formula & space group & system & theory & remark & result \\
\hline
cubic lithium orthoniobate (Li$_{3}$NbO$_{4}$) & #217 & $\mathrm{Ni_{Li}}$ center, substitution level 1/12 & DD-r²SCANH & - & calculated energy of the lowest unoccupied state relative to the highest occupied state 2.534 eV; total spin moment m$_{s}$ of the cell 1 μ_B; largest local spin magnetic moment μ$_{spin}$ 0.984 μ_B \\
Cs2GeSe4 & P-1 & neutral Se vacancy (site 1 of 3), 28-atom cell, from the pure elements & PBEsol & - & E$_{f}$ 1.15 eV \\
tetragonal Ti$_{5}$CuNi$_{2}$ & #139 & - & LDA & - & formation enthalpy -0.17 eV per atom \\
orthorhombic diphosphorus trisulfide (P$_{2}$S$_{3}$) & #31 & two-dimensional (2D) nanosheet, 2L & HSE06+D3 & - & E$_{vac}$ − E$_{VBM}$ 6.73 eV \\
BaTiPt & P4/nmm & (101) surface, 11.6 Å film & r²SCAN & - & DOS within ~0.2 eV of E$_{F}$ 1.252 states/eV per atom \\
rocksaline MgMoN$_{2}$ & - & $\mathrm{Fe_{Mo}}$ center, substitution level 1/8 & r²SCAN-L & - & energy of substitution 3.78 eV \\
rhombohedral tantalum ditelluride (TaTe$_{2}$) & #160 & two-dimensional (2D) nanosheet, number of layers: 1 & r²SCAN+D3(BJ) & - & formation enthalpy -0.28 eV per atom \\
AgCrTeF2 & P2/m & Cl substituting for F, 1 in 12 & PBEsol+DMFT & - & highest long-lived on-site d-electron moment in the paramagnetic (PM) phase 3.531 μ_B; largest instantaneous d-shell magnetic moment 3.631 μ_B \\
Lu6TeO12 & R-3 & - & SOGGA11 & - & reciprocal of the direction-averaged inverse hole effective mass 2.475 m_e \\
CrS2 & R3m & sheet, 3 layers & HISS & doubtful & E$_{vac}$ − E$_{VBM}$ 6.48 eV \\
tetragonal MnNi$_{5}$Sb & #123 & neutral $\mathrm{Vac_{Sb}}$ center, calculated in a cell of 28 atoms & r²SCAN & - & DOS within ~0.4 eV of E$_{F}$ 0.755 states/eV per atom; spin polarisation of the electronic states near the Fermi level -32.56 %; total spin moment m$_{s}$ of the cell 24.08 μ_B; largest local spin magnetic moment μ$_{spin}$ 3.663 μ_B \\
ScPd$_{7}$Ge$_{2}$ & - & (100) thin film, approximately 8 Å thick, indexed in the unit cell of the ordered structure & HSE12s & - & calculated VBM–CBM gap 0.00 eV \\
(100)-oriented orthorhombic VRh surface & #65 & 8.6 Å thick layer & PBEsol & - & WF 4.62 eV \\
(010)-oriented monoclinic Ca$_{2}$AlNbO$_{6}$ surface & #14 & 10.8 Å thick layer & HISS & - & E$_{vac}$ − E$_{VBM}$ 7.51 eV \\
Mn5ZnGa2 & I4/mmm & - & r²SCAN & - & DOS within ~0.2 eV of E$_{F}$ 0.641 states/eV per atom; spin polarisation of the electronic states near the Fermi level -51.39 %; largest local spin magnetic moment μ$_{spin}$ 3.680 μ_B \\
tetragonal W$_{4}$Ir$_{5}$Zn & #123 & - & r²SCAN+SOC & - & DOS within ~0.4 eV of E$_{F}$ 0.448 states/eV per atom \\
(100)-oriented tetragonal Pd$_{7}$GaAs$_{2}$ surface & #139 & 3.9 Å thick layer & HSE06 & - & calculated VBM–CBM gap 0.00 eV \\
hexagonal Ca$_{2}$Zn$_{2}$SiGe & #187 & - & PET-OMAD-S (machine-learned potential) & - & formation enthalpy -0.52 eV per atom \\
(100)-oriented SrZnRhSn2 surface & P4/nmm, no. 129 & 4.6 Å film & r²SCAN & - & surface energy per unit area 0.73 J/m² \\
orthorhombic Co$_{5}$NiCu$_{10}$ & #38 & - & PET-OMat-S (machine-learned potential) & - & transverse acoustic velocity v$_{T}$ in polycrystalline form 2.568 km/s; Debye temperature derived from elastic moduli 380.4 K \\
Hf4NiPtSi6 & Fmm2 & - & PET-OMat-S (machine-learned potential) & - & formation enthalpy -0.66 eV per atom \\
tetragonal KAuH$_{3}$ & #139 & $\mathrm{Ca_{K}}$ center, substitution level 1/8 & PBEsol+D3(BJ) & - & calculated largest spacing between adjacent energy levels near the Fermi level 1.100 eV; calculated energy of the lowest unoccupied state relative to the highest occupied state 0.000 eV \\
monoclinic copper metasilicate (CuSiO$_{3}$) & #11 & $\mathrm{Hf_{Cu}}$ center, substitution level 1/6 & r²SCAN+rVV10 & not the ground state & total spin moment m$_{s}$ of the cell 3 μ_B; largest local spin magnetic moment μ$_{spin}$ 0.561 μ_B \\
PtNi2Ga & I-4m2 & (100) surface, 5.6 Å film & HISS & - & WF 4.89 eV \\
trigonal SnPt$_{4}$Se$_{10}$ & #164 & neutral $\mathrm{Se_{Pt}}$ center (site 2 of 2), supercell size: 45 atoms, reference: pure elements & rVV10 & - & E$_{f}$ 1.50 eV \\
(100)-oriented tetragonal Ca$_{2}$Au$_{2}$Zn surface & #127 & 11.0 Å thick layer & r²SCAN & - & WF 2.79 eV \\
rhombohedral InGa$_{3}$Se$_{3}$S & #160 & $\mathrm{Cd_{Ga}}$ center (next to 1 Ga and 3 S), substitution level 1/12 & r²SCAN+D3(BJ)-ATM+SOC & doubtful: it includes the strain energy of another functional's geometry & energy of substitution 0.88 eV \\
(11$\bar{2}$0)-oriented hexagonal RhZn$_{2}$Ga surface & #194 & 10.4 Å thick layer & r²SCAN+SOC & - & DOS within ~0.2 eV of E$_{F}$ 0.400 states/eV per atom \\
V$_{2}$GaC MAX phase & - & $\mathrm{Pb_{Ga}}$ center, substitution level 1/8 & SevenNet-l3i5 (machine-learned potential) & - & energy of substitution 1.54 eV \\
tetragonal Ru$_{2}$PtNiAl$_{4}$ & #99 & - & MACE-MPA-0 (machine-learned potential) & - & Hill shear modulus 89.52 GPa; E$_{Hill}$ 232.1 GPa; single-crystal elastic constant C11 283.6 GPa; single-crystal elastic constant C12 139.4 GPa; single-crystal elastic constant C13 140.0 GPa; single-crystal elastic constant C33 300.8 GPa \\
hexagonal IrCo$_{6}$Ni & #187 & neutral $\mathrm{O_{i}}$ center, supercell size: 24 atoms, reference: pure elements & r²SCAN & - & E$_{f}$ 0.21 eV \\
ScSe2 & - & (001) film, about 10 Å thick, with S for the outermost Se & TASK & - & EA 3.93 eV \\